First-principles data

## AgNb2F11 in Ibam
r²SCAN+SOC results
r2SCAN+SOC band gap: 2.60 eV

## CeNiAl4 in Cmcm, #63
r2SCAN results
E_form: -0.56 eV per atom

## C24H22CuN4O4 in P-1
r²SCAN+rVV10 results
effective density of states for holes at T = 300 K: 1.2e+20 per cm³
E(VB) − E(VB−1) in the spin channel of the valence-band maximum: 0.33 eV
energy separation between the spin-up and spin-down valence-band maxima: 0.07 eV

## CaAgAsO4 in I-4
r²SCAN shifted to the HSE06 gap results
long-wavelength refractive index: 1.67
high-frequency relative permittivity: 2.78
index of refraction at 589 nm: 1.69
Δn(λ → ∞): 0.023
birefringence value (Δn) at λ = 589 nm: 0.023
Abbe value: 39

## Ca4MgIr in C2/c, #15
r2SCAN results
number of electrons in occupied 5d states per Ir atom: 8.8
mean energy of the filled iridium 5d states measured from the Fermi level: -2.08 eV

## Mg2ScNb3N6 in C2/m, #12
r2SCAN results
Fermi-level DOS projected onto Sc 3d orbitals (per eV per Sc atom): 0.25
Fermi-level DOS projected onto Nb 4d orbitals (per eV per Nb atom): 0.96
Fermi-level DOS projected onto N 2p orbitals (per eV per N atom): 0.17

## W2Si in Fddd
r2SCAN results
reflectance (λ = 450 nm): 49 %
reflectance (λ = 550 nm): 51 %
reflectance (λ = 633 nm): 56 %
reflectance (λ = 650 nm): 57 %

## PuSb4O12 in Im-3, #204
r²SCAN+U results
net magnetic moment μ: 0.24 μB per atom

## Ti5RuPd4 in P4/mmm, #123
r2SCAN results
reflectance (λ = 450 nm): 45 %
reflectance (λ = 550 nm): 47 %
reflectance (λ = 633 nm): 47 %
reflectance (λ = 650 nm): 48 %

## CaH2P2O7 in C2/c, #15
HSE06 results
computed VBM–CBM gap: 7.70 eV

## EuBr2·6H2O in P321
HSE06 results
computed VBM–CBM gap: 2.41 eV

## HfTi2InC in P4/mmm, #123
r2SCAN results
absorptive part ε2 of the interband dielectric function averaged from 800 to 2500 nm: 20

## Rb2Ag2SnCl6 in C2/m
r²SCAN+rVV10 shifted to the HSE06 gap results
threshold energy for direct absorption of 1 per micrometer: 3.16 eV
computed onset–gap separation (E_onset − E_gap): 0.03 eV
threshold energy for direct absorption of 10 per micrometer: 3.55 eV
optical absorption coefficient for vertical transitions at a wavelength of 589 nm: 0.00 per μm
photovoltaic efficiency limit of a 0.5 μm film from direct optical transitions: 2.9 %

## MgNi2RuC in P4/mmm, #123
r2SCAN results
E_form: -0.11 eV per atom

## Ta3Fe3N in Fd-3m, #227
r2SCAN results
remark: metallic, and in good metals electrons carry most of the heat
bulk modulus divided by modulus of rigidity: 1.89
vl: 5.64 km/s
vt: 3.14 km/s
average speed of sound: 3.50 km/s
Debye temperature TD: 441 K
minimum lattice thermal conductivity: 1.2 W m⁻¹ K⁻¹

## MnFe3Ir12 in P4/mmm, #123, 193Ir Mössbauer spectrum
r2SCAN results
average isomer shift relative to Ir metal: 0.40 mm/s

## Mg2RhAu3 in Pm, #6
r2SCAN results
remark: metallic, and in good metals electrons carry most of the heat
bulk modulus divided by modulus of rigidity: 3.85
vl: 3.65 km/s
vt: 1.60 km/s
average speed of sound: 1.81 km/s
Debye temperature TD: 211 K
minimum lattice thermal conductivity: 0.58 W m⁻¹ K⁻¹

## CaNb2Ru3 in P4/mmm, #123, 99Ru Mössbauer spectrum
r2SCAN results
average isomer shift relative to Ru metal: -0.03 mm/s

## Sr2ZnMnO2S2 in P3m1, #156
r2SCAN results
net magnetic moment μ: 0.00 μB per atom

## Rb2V4O9 in P4_2/m, #84
r²SCAN+U results
maximum integrated spin magnetization within an atomic sphere: 0.68 μB
energy of the lowest competing magnetic order relative to the lowest altermagnetic order: -2.2 meV per magnetic atom

## ZrCo4Si2 in P4_2/mnm, #136
r2SCAN results
stiffness matrix element C11: 241 GPa
stiffness matrix element C12: 198 GPa
stiffness matrix element C13: 122 GPa
stiffness matrix element C33: 253 GPa
stiffness matrix element C44: 109 GPa
stiffness matrix element C66: 94.8 GPa

## ZrSbS4 in C2/m, #12
r²SCAN+rVV10 results
Sb quadrupolar coupling constant CQ (absolute value): 41.7 MHz
highest nuclear quadrupole resonance frequency of antimony: 12.2 MHz

## Ti4C3S in P6_3/mmc, #194
r2SCAN results
λ_dip (reflectance): 500 nm
dip reflectivity R_dip: 41 %

## NiRuF6 in R-3, #148
r²SCAN+U results
bulk modulus: 41 GPa